Simulation summary

reactant complex of the gas-phase reaction Ru(C2H5)Cp(CO)2 + SiF(OH)(OSiH3)2 → Ru(OSiF(OSiH3)2)Cp(CO)2 + C2H6, singlet; second reactant: a molecular model of a silanol beside a fluoride; surface modeled: silica by ωB97X-D3(BJ) -> d(Ru–C) for the bond broken by the reaction 2.14 Å, Ru-C Mayer bond order (bond broken by the reaction) 0.90, d(H–O) for the bond broken by the reaction 0.97 Å, H-O Mayer bond order (bond broken by the reaction) 0.87, Ru–O distance (bond formed in the reaction) 3.75 Å, Mayer bond order of the Ru–O bond formed in the reaction 0.00